Simulation summary

## La3AlB in Pm-3m, on the lattice of La3AlC
PET-OMat-S (machine-learned potential) results
bulk modulus B: 52 GPa

## PbBi2HfO6 in R3, on the lattice of PbBi2TiO6
PW91 results
hole effective mass (harmonic mean over directions): 0.802 m_0

## HfCoGe2Si2 in R3m, -3% biaxial strain in the (11-20) plane, other dimensions held
DFT (PBE) results
mean NN distance: 2.350 Å
shortest Si–neighbor distance in the first coordination shell: 2.196 Å
maximum first-shell bond length around silicon: 2.672 Å

## Al3P2As in P3m1, +2.25% shear strain between [11-20] and [1-100]
GW (G0W0@PBE) results
calculated direct gap E_g,dir: 3.162 eV